DFT results

r2SCANh gives SrLaZnRuO6 (space group Pc) a r2SCANh band gap of 2.50 eV and a difference between the direct and fundamental band gaps (r2SCANh) of 0.02 eV.
r2SCANh predicts that CuO6V2 (space group P-1) has a r2SCANh band gap of 2.80 eV and a difference between the direct and fundamental band gaps (r2SCANh) of 0.11 eV.
r2SCANh gives Mn3Na2O7 (space group P-1) a r2SCANh band gap of 3.06 eV and a difference between the direct and fundamental band gaps (r2SCANh) of 0.03 eV.
r2SCANh gives pyrochlore Lu2O7V2 a r2SCANh band gap of 1.28 eV and a difference between the direct and fundamental band gaps (r2SCANh) of 0.33 eV.
r2SCANh predicts that Ag2FeSe4Sn (space group Pmn21) has a r2SCANh band gap of 0.96 eV and a difference between the direct and fundamental band gaps (r2SCANh) of 0.00 eV.